## rhombohedral K4ZnAsP in R3m
PBE results
electron effective mass: 0.25 m_e

## orthorhombic In2TeSe in Pmn21, sheet, 1L
rev-vdW-DF2 results
electron effective mass: 0.17 m_e

## GeSb2SeTe3 in R3m
LDA results
remark: doubtful: the gap is so narrow that the bands may be inverted
electron effective mass: 0.11 m_e

## orthorhombic Ga3AlAsP2Sb in Pmm2
PBEsol results
remark: doubtful
electron effective mass: 0.11 m_e

## trigonal bismuth telluroiodide in P3m1
PBE+D3(BJ) results
electron effective mass: 0.32 m_e

## monoclinic Pb6SSe2Te3 in C2/m
PBEsol results
remark: doubtful
electron effective mass: 0.12 m_e

## tetragonal Ag2TlInI4 in I422
LDA results
electron effective mass: 0.36 m_e

## monoclinic WMoO6 in Pm, sheet, 2L
r2SCAN results
electron effective mass: 0.56 m_e